## fluorinated monoclinic ZrO2(-111), with 18.0 F per nm², reaction Zr* + F* + Zn(C2H5)2(g) → Zr(C2H5)* + ZnF(C2H5)(g) at a top Zr atom (originally bonded to 6 F; already out on the surface, 6.4 Å from its lattice site), in a rebuilt form of the surface, 1.33 nm² cell
HSE06-D3(BJ)//r2SCAN+rVV10 results
remark: not checked against measurements; includes a rearrangement of the surface; the surface has many rebuilt forms, and lower ones may exist; the surface is metastable, as it has a lower form
reaction energy for uptake of the ligand: 1.20 eV

## clean bixbyite Y2O3(111), reaction Y(CF3COO)* + CF3COOH(g) → Y(CF3COO)2* + H* (on O) at a top Y atom (originally bonded to 5 O), 1.94 nm² cell
r2SCAN+rVV10 results
remark: not checked against measurements; a state may be metastable
reaction energy for uptake of the ligand: -2.06 eV